* HfTiVN3 (space group P3m1), pressurized to 16 GPa: rSCAN calculated bandgap 0.0 eV